First-principles data

compound, space group, system, functional, result
Sr8Ca8Y7Ru8O45(BO3), P1, -, r²SCAN, formation energy from the elements -2.67 eV atom⁻¹
LiAuO2, P42/mmc, -, r²SCAN, calculated band gap Eg 1.40 eV
YMg4Te6, P-3m1, -, r²SCAN, calculated density 4.16 g/cm3; energy relative to competing phases 98 meV atom⁻¹; E_coh 3.30 eV atom⁻¹; DOS at EF 0.14 per eV per atom
actinium platinum iodide Ac6PtI10, P-1, -, HSE, calculated band gap Eg 0.65 eV
yttrium mercury gallium germanide Y3Hg2Ga4Ge2, P-3m1, (0001)-oriented surface, r²SCAN, surface formation energy 0.52 J m-2
iron aluminum germanide Fe2Al2Ge, C2/m, (111)-oriented surface, r²SCAN, workfunction 4.48 eV
RbSr2GdSn12O16, P3, -, r²SCANh, formation energy from the elements -1.77 eV atom⁻¹
TlAgCd2Se2S2, Fmm2, (001) surface, r²SCAN, surface formation energy 0.40 J m-2
MoRe2Al6, C222, -, r²SCAN, cell volume per atom 14.6 Å3/atom
lithium iron aluminum oxide Li3FeAl2O6, C2/m, -, r²SCAN+U, calculated density 3.73 g/cm3; energy relative to competing phases 22 meV atom⁻¹
Zn5OS4, Cmc21, -, HSE, calculated lowest direct bandgap 2.70 eV
Rb13K4CuC18O18N18, P1, -, r²SCAN, formation energy from the elements -1.07 eV atom⁻¹